We ran r2SCAN on AuTbGe in P6_3mc, no. 186 and found that its heat of formation is -0.94 eV per atom.

When K2IBr in R-3m, no. 166 is calculated with PBE, the heat of formation is -1.63 eV per atom.

When TaSr2TlO6 in P2_1/c, no. 14 is calculated with r2SCAN, the heat of formation is -2.68 eV per atom.

When Bi2RbF7 in P-1, no. 2 is calculated with PBE, the heat of formation is -2.46 eV per atom.

When 1T-LiTiS2 in P-3m1 is calculated with HSE06, the heat of formation is -1.61 eV per atom.

We ran r2SCAN on Al2NiCo2Fe in P-3m1, no. 164 and found that its heat of formation is -0.47 eV per atom.

We ran r2SCAN+U on FeMnLuO4 in R3m, no. 160 and found that its heat of formation is -2.57 eV per atom.

We ran r2SCAN+U on IrMnF6 in P-1, no. 2 and found that its heat of formation is -2.19 eV per atom.